Relaxed structures from a DFT study of these cases:
- (cyclopentadienyl)trimethoxohafnium adsorbed on a disordered RuO2 layer on Ru(0001), with 3.8 OH per nm² (a model of ruthenium's native oxide)
- the reaction O-H* + HfCp(OMe)3 → O-Hf(C5H5)(OMe)2* + MeOH (HfCp(OMe)3 = (cyclopentadienyl)trimethoxohafnium) on a disordered RuO2 layer on Ru(0001), with 3.8 OH per nm² (a model of ruthenium's native oxide)
- the reaction O-H* + HfCp(OMe)3 → O-Hf(OMe)3* + CpH (HfCp(OMe)3 = (cyclopentadienyl)trimethoxohafnium) on a disordered RuO2 layer on Ru(0001), with 3.8 OH per nm² (a model of ruthenium's native oxide)
- the reaction HfCp(OMe)3 → Hf(OMe)3* + C5H5* (HfCp(OMe)3 = (cyclopentadienyl)trimethoxohafnium) on a disordered RuO2 layer on Ru(0001), with 3.8 OH per nm² (a model of ruthenium's native oxide)
- the reaction HfCp(OMe)3 → Hf(C5H5)(OMe)2* + OMe* (HfCp(OMe)3 = (cyclopentadienyl)trimethoxohafnium) on a disordered RuO2 layer on Ru(0001), with 3.8 OH per nm² (a model of ruthenium's native oxide)

They can include metastable forms and reference structures, such as a clean host or a free molecule. Learned potentials proposed many of the starting structures, and made any amorphous part.

A slab (C8H20HfO38Ru91, net moment 4.4 μB), relaxed in r2SCAN+rVV10 with the first 25 atoms held:
158
Lattice="13.485 0 0 -6.7425 11.6784 0 0 0 30" pbc="T T F"
Ru 1.348 0.779 6
Ru 4.045 0.779 6
Ru 6.742 0.779 6
Ru 9.44 0.779 6
Ru 12.136 0.779 6
Ru 0 3.114 6
Ru 2.697 3.114 6
Ru 5.394 3.114 6
Ru 8.091 3.114 6
Ru 10.788 3.114 6
Ru -1.348 5.45 6
Ru 1.348 5.45 6
Ru 4.045 5.45 6
Ru 6.742 5.45 6
Ru 9.44 5.45 6
Ru -2.697 7.786 6
Ru 0 7.786 6
Ru 2.697 7.786 6
Ru 5.394 7.786 6
Ru 8.091 7.786 6
Ru -4.045 10.121 6
Ru -1.348 10.121 6
Ru 1.348 10.121 6
Ru 4.045 10.121 6
Ru 6.742 10.121 6
Ru 5.388 1.559 8.024
Ru 1.334 3.899 8.021
Ru 4.039 3.906 8.034
Ru 9.434 3.883 8.016
Ru -2.683 6.224 8.021
Ru -0.018 6.246 8.035
Ru -4.045 8.545 8.04
Ru -1.346 8.568 8.047
Ru 1.354 8.566 8.038
Ru 6.745 8.562 8.026
Ru -5.375 10.915 8.043
Ru -2.702 10.887 8.038
Ru 0 1.536 8.079
Ru 8.099 1.545 8.059
Ru 10.791 1.538 8.076
Ru 2.669 1.562 8.064
Ru -1.357 3.897 8.056
Ru 6.743 3.886 8.054
Ru 2.731 6.239 8.053
Ru 5.412 6.212 8.076
Ru 8.075 6.238 8.057
Ru 4.075 8.591 8.071
Ru -0.001 10.892 8.058
Ru 2.719 10.887 8.106
Ru 5.397 10.92 8.077
Ru 9.44 5.422 10.041
Ru 1.346 5.524 10.024
Ru 6.682 0.751 10.104
Ru 4.036 0.868 10.095
Ru 5.386 3.084 10.095
Ru 8.098 3.059 10.091
Ru 10.746 3.091 10.056
Ru -0.03 3.187 10.077
Ru 2.616 3.171 10.107
Ru 6.777 5.356 10.147
Ru -2.689 7.733 10.081
Ru -0.018 7.8 10.113
Ru 2.782 7.796 10.105
Ru 8.171 7.776 10.137
Ru 1.252 10.028 10.146
Ru -3.993 10.062 10.107
Ru 6.826 10.27 10.082
Ru 1.322 0.83 10.203
Ru 9.431 0.849 10.194
Ru 12.177 0.832 10.247
Ru -1.301 5.451 10.176
Ru 4.105 5.455 10.156
Ru 5.43 7.696 10.156
Ru -1.3 10.122 10.15
Ru 4.261 10.052 10.293
O 2.611 10.767 11.385
O -0.622 4.303 11.755
O -2.728 9.84 11.822
O 8.831 2.18 11.9
O 6.555 0.56 12.025
O 3.989 1.302 11.968
O 9.525 5.085 11.958
O 1.204 6.093 11.988
O 2.274 3.475 12.066
O 5.708 7.378 12.056
O 8.461 7.629 12.138
O 3.013 7.972 12.077
O 1.31 1 12.235
Ru 6.828 8.922 12.247
O 5.081 9.955 12.247
O 11.94 1.157 12.274
Ru 4.139 3.26 12.331
O 6.886 4.771 12.294
Ru -3.913 11.488 12.335
Ru 6.803 2.467 12.449
O 4.178 5.279 12.387
Ru 6.505 11.379 12.409
Ru -2.983 7.996 12.637
Ru -2.137 5.468 12.733
Ru -0.263 7.479 12.688
Ru 1.7 9.361 12.661
Ru -0.81 10.405 12.766
O -5.409 10.268 12.914
Ru 0.9 4.535 13.116
Ru 2.692 6.439 13.239
Ru 8.263 5.829 13.266
O 10.98 3.646 13.388
Ru 5.805 5.966 13.492
O 5.302 2.713 13.594
O -1.426 8.679 13.605
Ru 9.243 2.757 13.708
O 0.221 2.974 13.808
O -0.514 5.809 13.8
O -3.385 6.511 13.846
O 1.324 7.819 13.821
O 0.762 10.55 13.78
O -2.404 11.265 13.845
H 4.621 0.498 14.029
Ru 12.08 2.119 13.993
H 7.711 0.745 14.071
O 7.589 1.711 14.198
O 7.154 7.011 14.341
H 2.456 1.649 14.435
O 8.445 4.262 14.407
O 4.294 6.955 14.44
O 12.934 0.298 14.472
O 2.34 4.851 14.522
O 10.328 1.66 14.684
H 5.507 11.416 14.861
H 6.405 4.154 15.013
O 5.676 4.794 14.996
H 4.224 6.5 15.293
H 1.879 5.073 15.362
C 2.755 1.689 15.489
H -2.551 4.61 15.547
H 3.692 2.247 15.572
H 2.892 0.668 15.856
O -1.299 2.997 15.954
O 1.748 2.336 16.206
C 11.136 3.894 16.343
H -0.518 6.698 16.449
H 1.194 7.121 16.525
H 10.231 3.336 16.585
O 0.774 5.115 16.738
C 0.426 6.47 16.95
Hf 0.376 3.244 17.094
H -2.043 4.462 17.23
H 0.336 6.677 18.021
H 0.087 0.527 18.637
H 11.418 2.119 18.802
C 0.087 1.568 18.925
C -1.049 2.41 19.011
H 2.249 1.988 19.259
C 1.228 2.338 19.26
C -0.611 3.699 19.393
C 0.798 3.656 19.538
H -1.235 4.568 19.542
H 1.433 4.488 19.804

A slab (C7H16HfO37Ru91, net moment 0.4 μB), relaxed in r2SCAN+rVV10 with the first 25 atoms held:
152
Lattice="13.485 0 0 -6.7425 11.6784 0 0 0 30" pbc="T T F"
Ru 1.348 0.779 6
Ru 4.045 0.779 6
Ru 6.742 0.779 6
Ru 9.44 0.779 6
Ru 12.136 0.779 6
Ru 0 3.114 6
Ru 2.697 3.114 6
Ru 5.394 3.114 6
Ru 8.091 3.114 6
Ru 10.788 3.114 6
Ru -1.348 5.45 6
Ru 1.348 5.45 6
Ru 4.045 5.45 6
Ru 6.742 5.45 6
Ru 9.44 5.45 6
Ru -2.697 7.786 6
Ru 0 7.786 6
Ru 2.697 7.786 6
Ru 5.394 7.786 6
Ru 8.091 7.786 6
Ru -4.045 10.121 6
Ru -1.348 10.121 6
Ru 1.348 10.121 6
Ru 4.045 10.121 6
Ru 6.742 10.121 6
Ru 5.383 1.563 8.032
Ru 1.341 3.906 8.028
Ru 4.036 3.901 8.041
Ru 9.429 3.88 8.015
Ru -2.676 6.225 8.024
Ru -0.013 6.243 8.049
Ru 2.723 6.226 8.048
Ru -4.042 8.544 8.038
Ru 1.349 8.569 8.029
Ru 6.747 8.557 8.017
Ru -5.375 10.919 8.041
Ru -2.702 10.89 8.039
Ru 0.007 1.532 8.064
Ru 10.778 1.547 8.07
Ru 2.664 1.562 8.074
Ru 8.096 1.55 8.067
Ru -1.36 3.899 8.051
Ru 6.742 3.882 8.065
Ru 5.408 6.21 8.071
Ru 8.074 6.239 8.054
Ru -1.341 8.567 8.053
Ru 4.074 8.592 8.065
Ru -0.004 10.891 8.059
Ru 2.71 10.889 8.102
Ru 5.387 10.914 8.065
Ru 9.432 5.419 10.034
Ru 6.677 0.755 10.108
Ru 4.028 0.877 10.11
Ru 5.379 3.09 10.113
Ru 8.087 3.059 10.119
Ru 10.74 3.099 10.054
Ru -0.031 3.176 10.059
Ru 2.598 3.158 10.134
Ru 6.772 5.373 10.144
Ru 1.36 5.53 10.061
Ru -2.687 7.74 10.084
Ru 5.432 7.704 10.134
Ru 0.006 7.794 10.137
Ru 2.757 7.797 10.072
Ru 8.171 7.781 10.131
Ru 1.245 10.028 10.147
Ru -4.002 10.071 10.098
Ru 6.812 10.25 10.056
Ru 1.302 0.829 10.245
Ru 12.156 0.805 10.167
Ru 9.427 0.857 10.199
Ru -1.295 5.437 10.187
Ru 4.098 5.462 10.155
Ru -1.309 10.116 10.164
Ru 4.248 10.059 10.278
O 2.592 10.787 11.386
O -0.658 4.158 11.745
O -2.676 9.912 11.821
O 9.479 5.051 11.944
O 6.553 0.588 12.036
O 3.994 1.317 11.992
O 8.867 2.161 11.964
O 5.702 7.414 12.05
O 2.973 8.07 12.014
O 2.214 3.436 12.114
O 1.324 5.975 12.072
O 8.453 7.678 12.144
O 11.869 1.109 12.195
Ru 6.826 8.952 12.237
O 5.084 9.98 12.226
O 1.29 1.037 12.28
O 6.874 4.88 12.267
Ru -3.919 11.509 12.335
Ru 4.094 3.284 12.359
O 4.176 5.321 12.377
Ru 6.524 11.382 12.373
Ru 6.845 2.475 12.475
Ru -2.964 8.043 12.602
Ru -2.169 5.431 12.69
Ru -0.148 7.394 12.657
Ru 1.674 9.432 12.683
Ru -0.807 10.485 12.794
O -5.397 10.277 12.909
Ru 0.781 4.373 13.127
Ru 8.282 5.885 13.229
Ru 2.83 6.606 13.304
O 10.979 3.661 13.386
Ru 5.771 6.034 13.48
O -1.354 8.662 13.477
O 5.332 2.793 13.564
O -0.532 5.75 13.737
Ru 12.017 2.035 13.849
Ru 9.275 2.762 13.786
O -3.37 6.525 13.777
O 0.738 10.596 13.838
O 1.371 7.871 13.855
O -2.483 11.224 13.886
H 7.696 0.757 14.136
H 4.484 0.423 14.23
O 7.604 1.729 14.244
O 0.042 2.975 14.176
O 8.387 4.28 14.318
O 4.303 7.007 14.318
O 12.795 0.194 14.393
O 7.174 7.098 14.436
O 2.256 4.981 14.455
H 5.312 11.324 14.689
H -4.198 9.136 14.83
O 10.47 1.849 14.896
H 6.591 4.348 15.041
O 5.751 4.844 14.977
H 1.868 5.261 15.293
C -4.463 8.961 15.862
H 7.257 10.298 16.1
Hf 7.333 7.138 16.481
H -2.959 7.473 16.532
C 7.935 9.576 16.533
H 9.972 4.75 16.662
C -3.805 8.103 16.764
O 8.049 5.432 16.953
H 4.062 5.804 16.972
H 8.772 3.523 17.113
O 5.536 7.22 17.098
H 3.507 7.493 17.063
C 9.089 4.557 17.282
C 4.251 6.78 17.43
C 7.933 9.103 17.868
C -4.482 8.184 18.008
H 9.366 4.667 18.335
H 4.15 6.693 18.516
H 7.223 9.373 18.635
H -4.23 7.635 18.903

A slab (C7H16HfO37Ru91, net moment 1.4 μB), relaxed in r2SCAN+rVV10 with the first 25 atoms held:
152
Lattice="13.485 0 0 -6.7425 11.6784 0 0 0 30" pbc="T T F"
Ru 1.348 0.779 6
Ru 4.045 0.779 6
Ru 6.742 0.779 6
Ru 9.44 0.779 6
Ru 12.136 0.779 6
Ru 0 3.114 6
Ru 2.697 3.114 6
Ru 5.394 3.114 6
Ru 8.091 3.114 6
Ru 10.788 3.114 6
Ru -1.348 5.45 6
Ru 1.348 5.45 6
Ru 4.045 5.45 6
Ru 6.742 5.45 6
Ru 9.44 5.45 6
Ru -2.697 7.786 6
Ru 0 7.786 6
Ru 2.697 7.786 6
Ru 5.394 7.786 6
Ru 8.091 7.786 6
Ru -4.045 10.121 6
Ru -1.348 10.121 6
Ru 1.348 10.121 6
Ru 4.045 10.121 6
Ru 6.742 10.121 6
Ru 5.384 1.564 8.032
Ru 1.34 3.907 8.028
Ru 4.037 3.901 8.038
Ru 9.429 3.88 8.013
Ru -2.676 6.226 8.023
Ru -0.013 6.243 8.049
Ru 2.722 6.226 8.048
Ru -4.042 8.544 8.044
Ru 1.349 8.57 8.028
Ru 6.748 8.556 8.019
Ru -5.375 10.918 8.04
Ru -2.701 10.889 8.04
Ru 0.005 1.534 8.063
Ru 10.779 1.546 8.07
Ru 2.665 1.563 8.071
Ru 8.097 1.55 8.066
Ru -1.36 3.899 8.051
Ru 6.743 3.881 8.062
Ru 5.41 6.211 8.073
Ru 8.074 6.24 8.055
Ru -1.342 8.568 8.055
Ru 4.077 8.591 8.065
Ru -0.004 10.892 8.06
Ru 2.711 10.889 8.101
Ru 5.388 10.914 8.068
Ru 9.436 5.422 10.028
Ru 6.682 0.757 10.109
Ru 4.029 0.875 10.106
Ru 5.387 3.09 10.112
Ru 8.087 3.056 10.119
Ru 10.739 3.099 10.053
Ru -0.033 3.175 10.059
Ru 2.594 3.154 10.13
Ru 6.773 5.366 10.143
Ru 1.359 5.53 10.062
Ru -2.682 7.736 10.092
Ru 5.434 7.701 10.146
Ru 0.01 7.795 10.137
Ru 2.758 7.796 10.071
Ru 8.17 7.781 10.142
Ru 1.248 10.03 10.146
Ru -3.995 10.068 10.104
Ru 6.817 10.247 10.057
Ru 1.304 0.832 10.228
Ru 12.16 0.803 10.171
Ru 9.428 0.859 10.2
Ru -1.297 5.436 10.185
Ru 4.097 5.462 10.155
Ru -1.305 10.122 10.163
Ru 4.248 10.057 10.276
O 2.596 10.79 11.382
O -0.672 4.161 11.745
O -2.708 9.928 11.819
O 9.495 5.087 11.929
O 6.549 0.601 12.036
O 3.989 1.324 11.987
O 8.861 2.21 11.969
O 2.986 8.071 12.011
O 2.198 3.433 12.109
O 1.329 5.977 12.072
O 5.717 7.393 12.062
O 11.862 1.112 12.198
O 8.417 7.665 12.172
Ru 6.814 8.951 12.241
O 5.074 9.973 12.223
O 1.274 1.035 12.267
Ru 4.077 3.299 12.337
O 6.878 4.843 12.279
Ru -3.927 11.523 12.344
O 4.16 5.33 12.354
Ru 6.512 11.379 12.375
Ru 6.843 2.497 12.466
Ru -3.004 8.063 12.605
Ru -2.176 5.452 12.693
Ru -0.141 7.399 12.652
Ru 1.681 9.431 12.678
Ru -0.809 10.497 12.786
O -5.406 10.278 12.902
Ru 0.774 4.376 13.122
Ru 8.264 5.864 13.247
Ru 2.845 6.605 13.299
O 10.973 3.686 13.421
O -1.369 8.662 13.433
Ru 5.794 6.034 13.484
O 5.301 2.775 13.583
O -0.528 5.764 13.734
Ru 12.018 2.046 13.845
Ru 9.267 2.786 13.82
O -3.372 6.546 13.77
O 1.378 7.872 13.845
O 0.737 10.596 13.823
O -2.468 11.254 13.875
H 7.696 0.77 14.131
H 4.511 0.467 14.178
O 7.598 1.741 14.237
O 0.043 2.985 14.186
O 4.33 7.01 14.306
O 12.833 0.23 14.385
O 8.416 4.316 14.372
O 2.251 4.987 14.449
O 7.223 6.864 14.615
H 5.696 3.893 14.815
H 5.394 11.355 14.763
O 10.477 1.821 14.875
O 5.826 4.83 15.051
H 1.847 5.276 15.278
H -2.438 5.436 15.866
H 5.544 8.312 16.218
Hf 7.279 5.619 16.474
H 6.028 2.29 16.568
O 9.191 5.923 16.6
H 10.202 4.129 16.739
C 10.386 5.212 16.711
H 4.151 6.175 17.001
C 5.813 7.651 17.028
O 7.367 3.777 17.069
H 7.492 1.762 17.41
C 6.749 2.565 17.351
C 5.072 6.52 17.445
H -2.576 5.491 17.633
H 7.773 8.454 17.713
C 6.982 7.726 17.814
H 6.213 2.606 18.309
C 5.787 5.889 18.485
C 6.973 6.631 18.714
H 5.499 4.985 18.999
H 7.742 6.395 19.433

A slab (C3H14HfO38Ru91, net moment 5.7 μB), relaxed in r2SCAN+rVV10 with the first 25 atoms held:
147
Lattice="13.485 0 0 -6.7425 11.6784 0 0 0 30" pbc="T T F"
Ru 1.348 0.779 6
Ru 4.045 0.779 6
Ru 6.742 0.779 6
Ru 9.44 0.779 6
Ru 12.136 0.779 6
Ru 0 3.114 6
Ru 2.697 3.114 6
Ru 5.394 3.114 6
Ru 8.091 3.114 6
Ru 10.788 3.114 6
Ru -1.348 5.45 6
Ru 1.348 5.45 6
Ru 4.045 5.45 6
Ru 6.742 5.45 6
Ru 9.44 5.45 6
Ru -2.697 7.786 6
Ru 0 7.786 6
Ru 2.697 7.786 6
Ru 5.394 7.786 6
Ru 8.091 7.786 6
Ru -4.045 10.121 6
Ru -1.348 10.121 6
Ru 1.348 10.121 6
Ru 4.045 10.121 6
Ru 6.742 10.121 6
Ru 5.386 1.564 8.031
Ru 1.339 3.897 8.028
Ru 9.423 3.877 8.031
Ru -2.675 6.22 8.029
Ru -0.027 6.239 8.039
Ru 2.723 6.238 8.047
Ru 8.086 6.243 8.037
Ru -4.042 8.546 8.043
Ru -1.354 8.563 8.042
Ru 1.348 8.567 8.032
Ru 6.744 8.557 8.012
Ru -5.365 10.916 8.03
Ru -2.707 10.894 8.034
Ru 0.012 1.538 8.073
Ru 8.099 1.55 8.081
Ru 10.78 1.532 8.088
Ru 2.67 1.561 8.07
Ru -1.357 3.898 8.061
Ru 4.044 3.9 8.052
Ru 6.748 3.873 8.053
Ru 5.394 6.223 8.055
Ru 4.07 8.598 8.07
Ru -0.002 10.899 8.06
Ru 2.714 10.889 8.101
Ru 5.387 10.916 8.062
Ru 9.432 5.411 10.032
Ru 1.341 5.523 10.024
Ru 6.829 10.202 10.027
Ru 6.666 0.749 10.112
Ru 4.038 0.868 10.114
Ru 5.381 3.089 10.121
Ru 10.74 3.089 10.067
Ru -0.022 3.177 10.077
Ru 2.623 3.171 10.126
Ru 6.755 5.41 10.077
Ru 4.079 5.466 10.143
Ru -2.698 7.717 10.088
Ru 5.419 7.722 10.139
Ru -0.028 7.801 10.105
Ru 2.767 7.798 10.094
Ru 8.155 7.789 10.132
Ru -3.963 10.048 10.115
Ru 1.246 10.025 10.138
Ru -1.304 10.124 10.125
Ru 1.312 0.811 10.226
Ru 12.18 0.85 10.185
Ru 9.42 0.855 10.241
Ru 8.108 3.044 10.16
Ru -1.31 5.437 10.24
Ru 4.241 10.077 10.281
O 2.58 10.745 11.398
O -0.635 4.184 11.798
O 8.866 2.122 11.948
O 9.452 4.988 11.934
O -2.817 9.756 11.868
O 6.48 0.516 12.021
O 3.999 1.32 11.991
O 6.676 5.126 12.033
O 1.158 6.045 11.983
O 12.059 1.232 12.144
O 2.286 3.464 12.097
O 5.598 7.508 12.075
O 2.944 7.953 12.072
O 1.366 1.031 12.247
O 8.441 7.631 12.154
Ru 6.824 8.974 12.242
O 5.113 10.036 12.214
Ru 4.157 3.254 12.394
O 4.089 5.306 12.367
Ru 6.576 11.42 12.355
Ru -3.877 11.488 12.356
Ru 1.626 9.334 12.649
Ru 6.923 2.313 12.68
Ru -0.338 7.404 12.65
Ru -3.027 7.889 12.658
Ru -0.89 10.34 12.748
Ru -2.213 5.311 12.771
O -5.379 10.261 12.921
Ru 0.864 4.502 13.146
Ru 8.116 5.799 13.127
Ru 2.612 6.444 13.251
Ru 5.678 6.091 13.445
O -1.474 8.605 13.604
O 5.337 2.651 13.677
O 10.931 3.517 13.652
O 7.879 3.935 13.725
O -0.576 5.748 13.785
O -3.48 6.361 13.822
O 1.22 7.806 13.812
O 0.684 10.512 13.777
Ru 9.259 2.606 13.923
O -2.444 11.234 13.876
Ru 12.242 1.897 14.047
O 0.196 3.035 14.035
H 7.765 0.447 14.127
H 4.6 0.454 14.088
O 13.004 0.227 14.22
O 10.424 0.906 14.243
O 7.161 6.922 14.35
O 7.669 1.408 14.36
O 4.18 7.039 14.469
O 2.247 4.913 14.617
H 5.633 3.98 14.721
O 5.505 4.916 14.958
H 4.139 6.498 15.274
H 1.761 5.263 15.376
O 9.347 3.025 15.984
H 9.502 5.084 16.012
Hf 10.383 1.327 16.127
O 12.277 1.968 16.213
H 7.85 4.436 16.187
H 0.509 0.839 16.435
H 0.722 2.604 16.506
C 8.896 4.295 16.463
C 0.079 1.773 16.798
H 1.454 10.241 16.82
H 3.048 9.483 17.01
O 3.019 11.535 17.165
C 2.398 10.284 17.368
H 9.008 4.309 17.548
H -0.028 1.746 17.884
H 2.203 10.141 18.433

A slab (C3H14HfO38Ru91, net moment 6 μB), relaxed in r2SCAN+rVV10 with the first 25 atoms held:
147
Lattice="13.485 0 0 -6.7425 11.6784 0 0 0 30" pbc="T T F"
Ru 1.348 0.779 6
Ru 4.045 0.779 6
Ru 6.742 0.779 6
Ru 9.44 0.779 6
Ru 12.136 0.779 6
Ru 0 3.114 6
Ru 2.697 3.114 6
Ru 5.394 3.114 6
Ru 8.091 3.114 6
Ru 10.788 3.114 6
Ru -1.348 5.45 6
Ru 1.348 5.45 6
Ru 4.045 5.45 6
Ru 6.742 5.45 6
Ru 9.44 5.45 6
Ru -2.697 7.786 6
Ru 0 7.786 6
Ru 2.697 7.786 6
Ru 5.394 7.786 6
Ru 8.091 7.786 6
Ru -4.045 10.121 6
Ru -1.348 10.121 6
Ru 1.348 10.121 6
Ru 4.045 10.121 6
Ru 6.742 10.121 6
Ru 5.387 1.56 8.034
Ru 1.342 3.894 8.032
Ru 6.747 3.878 8.046
Ru 9.43 3.878 8.023
Ru -2.673 6.219 8.027
Ru -0.029 6.24 8.04
Ru 2.721 6.238 8.048
Ru 8.084 6.244 8.037
Ru -4.043 8.546 8.039
Ru -1.35 8.568 8.044
Ru 1.348 8.569 8.033
Ru 6.743 8.559 8.013
Ru -5.368 10.915 8.031
Ru -2.706 10.894 8.037
Ru 0.01 1.539 8.067
Ru 8.098 1.543 8.079
Ru 10.779 1.531 8.086
Ru 2.675 1.565 8.074
Ru -1.357 3.9 8.061
Ru 4.037 3.901 8.059
Ru 5.393 6.225 8.055
Ru 4.066 8.597 8.068
Ru -0.004 10.897 8.067
Ru 2.712 10.889 8.103
Ru 5.385 10.912 8.063
Ru 9.428 5.415 10.028
Ru 1.336 5.519 10.027
Ru 6.828 10.206 10.032
Ru 6.679 0.754 10.133
Ru 4.044 0.866 10.122
Ru 5.381 3.098 10.098
Ru 8.094 3.056 10.123
Ru 10.739 3.09 10.068
Ru -0.025 3.171 10.074
Ru 6.751 5.409 10.075
Ru 4.078 5.463 10.144
Ru -2.698 7.721 10.083
Ru 5.415 7.722 10.14
Ru -0.023 7.8 10.109
Ru 2.761 7.795 10.096
Ru 8.157 7.786 10.131
Ru 1.241 10.022 10.148
Ru -3.982 10.055 10.106
Ru -1.313 10.126 10.149
Ru 1.316 0.807 10.201
Ru 12.182 0.84 10.176
Ru 9.422 0.858 10.241
Ru 2.626 3.17 10.153
Ru -1.314 5.439 10.254
Ru 4.236 10.075 10.285
O 2.576 10.734 11.405
O -0.656 4.158 11.786
O -2.786 9.759 11.84
O 8.901 2.124 11.918
O 9.413 4.998 11.926
O 4.016 1.304 12
O 6.672 5.104 12.04
O 1.148 6 11.991
O 6.571 0.566 12.08
O 12.087 1.24 12.13
O 2.279 3.433 12.121
O 5.596 7.501 12.065
O 8.446 7.626 12.147
O 2.926 7.917 12.075
O 1.365 0.998 12.231
Ru 6.829 8.959 12.238
O 5.112 10.026 12.214
Ru 4.171 3.229 12.416
O 4.082 5.283 12.364
Ru 6.574 11.41 12.371
Ru -3.872 11.473 12.352
Ru 6.988 2.418 12.574
Ru -0.339 7.365 12.633
Ru -3.016 7.89 12.646
Ru 1.621 9.312 12.656
Ru -2.252 5.274 12.762
Ru -0.877 10.363 12.754
O -5.376 10.249 12.928
Ru 8.103 5.808 13.136
Ru 0.828 4.453 13.155
Ru 2.602 6.409 13.254
Ru 5.659 6.074 13.44
O 5.427 2.639 13.628
O 10.853 3.472 13.553
O -1.454 8.606 13.567
O 7.87 3.941 13.758
O -0.611 5.715 13.773
O -3.481 6.364 13.811
O 1.204 7.774 13.806
O 0.678 10.488 13.786
Ru 9.186 2.53 13.931
O -2.453 11.216 13.878
Ru 12.141 1.87 14.032
O 0.12 2.997 14.032
H 4.58 0.436 14.105
O 10.411 0.86 14.133
O 12.995 0.234 14.222
O 7.125 6.958 14.326
O 4.161 6.994 14.481
H 7.794 0.307 14.558
O 2.223 4.868 14.609
H 6.092 4.127 14.866
O 5.492 4.884 14.933
O 8.044 1.111 15.07
H 4.124 6.462 15.292
H 1.754 5.205 15.383
H 9.149 5.055 15.932
Hf 9.933 1.037 16.038
O 9.374 3.01 15.951
H 10.838 4.479 15.967
O 11.878 1.872 16.098
C 9.825 4.301 16.337
H 0.023 0.652 16.511
H 0.27 2.397 16.765
C -0.441 1.574 16.867
H 3.61 9.216 17.237
O 3.18 11.225 17.237
H 9.815 4.356 17.428
C 3.1 9.965 17.849
H -0.729 1.465 17.915
H 2.054 9.672 17.967
H 3.571 9.996 18.835

A slab (C8H20HfO38Ru91, net moment 1.6 μB), relaxed in r2SCAN+rVV10 with the first 25 atoms held:
158
Lattice="13.485 0 0 -6.7425 11.6784 0 0 0 30" pbc="T T F"
Ru 1.348 0.779 6
Ru 4.045 0.779 6
Ru 6.742 0.779 6
Ru 9.44 0.779 6
Ru 12.136 0.779 6
Ru 0 3.114 6
Ru 2.697 3.114 6
Ru 5.394 3.114 6
Ru 8.091 3.114 6
Ru 10.788 3.114 6
Ru -1.348 5.45 6
Ru 1.348 5.45 6
Ru 4.045 5.45 6
Ru 6.742 5.45 6
Ru 9.44 5.45 6
Ru -2.697 7.786 6
Ru 0 7.786 6
Ru 2.697 7.786 6
Ru 5.394 7.786 6
Ru 8.091 7.786 6
Ru -4.045 10.121 6
Ru -1.348 10.121 6
Ru 1.348 10.121 6
Ru 4.045 10.121 6
Ru 6.742 10.121 6
Ru 5.389 1.562 8.036
Ru 1.338 3.896 8.023
Ru 4.038 3.9 8.038
Ru 9.43 3.874 8.011
Ru -2.681 6.227 8.02
Ru -0.021 6.245 8.026
Ru 2.728 6.242 8.045
Ru -4.044 8.545 8.043
Ru -1.345 8.568 8.047
Ru 1.355 8.577 8.045
Ru 6.743 8.563 8.021
Ru -5.376 10.917 8.038
Ru -2.702 10.889 8.035
Ru 0 1.538 8.064
Ru 8.096 1.547 8.077
Ru 10.78 1.543 8.074
Ru 2.668 1.567 8.067
Ru -1.361 3.894 8.054
Ru 6.745 3.877 8.057
Ru 5.411 6.214 8.072
Ru 8.072 6.239 8.05
Ru 4.075 8.59 8.073
Ru 0.004 10.894 8.07
Ru 2.71 10.887 8.092
Ru 5.39 10.916 8.071
Ru 9.436 5.418 10.019
Ru 1.346 5.525 10.015
Ru 6.688 0.752 10.129
Ru 4.033 0.863 10.093
Ru 5.383 3.089 10.11
Ru 8.105 3.054 10.129
Ru 10.744 3.09 10.055
Ru -0.032 3.187 10.07
Ru 2.609 3.165 10.128
Ru 6.775 5.353 10.135
Ru 4.098 5.454 10.145
Ru -2.688 7.738 10.095
Ru -0.009 7.8 10.118
Ru 2.767 7.795 10.107
Ru 8.156 7.782 10.127
Ru -3.991 10.064 10.106
Ru -1.304 10.125 10.143
Ru 6.818 10.257 10.068
Ru 1.307 0.835 10.199
Ru 9.434 0.833 10.211
Ru 12.163 0.814 10.193
Ru -1.3 5.437 10.15
Ru 5.42 7.693 10.163
Ru 1.248 10.033 10.175
Ru 4.239 10.058 10.286
O 2.602 10.764 11.415
O -0.6 4.261 11.754
O -2.781 9.921 11.826
O 9.494 5.125 11.92
O 3.983 1.286 11.969
O 8.856 2.216 11.969
O 1.188 6.067 11.973
O 6.598 0.54 12.062
O 2.245 3.455 12.094
O 5.665 7.39 12.081
O 2.948 7.944 12.08
O 1.253 1.013 12.243
O 11.852 1.13 12.221
O 6.892 4.796 12.245
O 8.377 7.659 12.151
Ru 6.78 8.95 12.239
O 5.046 9.964 12.206
Ru 4.113 3.245 12.344
O 4.149 5.267 12.335
Ru 6.473 11.381 12.405
Ru -3.956 11.519 12.36
Ru 6.861 2.448 12.474
Ru -0.305 7.472 12.64
Ru -3.071 8.069 12.608
Ru -2.172 5.522 12.679
Ru 1.681 9.345 12.792
Ru -0.863 10.439 12.779
O -5.449 10.271 12.919
Ru 0.853 4.53 13.129
Ru 8.237 5.87 13.224
Ru 2.653 6.395 13.233
O 10.986 3.712 13.274
Ru 5.772 5.957 13.418
O -1.484 8.665 13.543
O 5.298 2.653 13.589
H 10.218 0.067 13.833
Ru 12.05 2.148 13.833
Ru 9.318 2.847 13.812
O -0.554 5.808 13.759
O -3.422 6.551 13.78
O 1.235 7.747 13.819
O 0.576 10.448 13.888
O -2.503 11.26 13.88
O 0.135 3.022 14.037
H 3.921 9.133 13.97
H 4.499 0.479 14.145
H 7.777 0.832 14.235
O 7.649 1.799 14.28
O 12.871 0.341 14.407
O 8.405 4.367 14.417
O 4.287 6.895 14.4
O 7.148 6.852 14.541
C 3.1 9.647 14.459
O 2.302 4.831 14.555
C 3.155 11.087 14.625
H 5.65 3.795 14.741
H 5.426 11.498 14.83
O 10.589 2.132 14.983
O 5.775 4.733 14.98
H 4.296 6.578 15.319
H 1.907 5.126 15.386
C 2.575 9.135 15.73
C 2.651 11.408 15.861
H 2.436 8.092 15.967
H 9.274 0.721 16.269
Hf 7.318 5.474 16.311
H -2.473 5.82 16.296
H -2.891 7.536 16.404
H 5.6 8.559 16.475
C 2.3 10.187 16.545
O 9.038 6.228 16.712
C -3.096 6.548 16.829
H 6.939 1.817 16.948
O 6.014 6.655 17.169
O 7.256 3.818 17.284
C 5.959 8.044 17.377
H 1.894 10.134 17.545
H 6.945 8.453 17.629
C 7.185 2.514 17.759
H -2.798 6.552 17.883
H 8.144 2.208 18.195
H 5.269 8.273 18.195
H 6.417 2.426 18.535
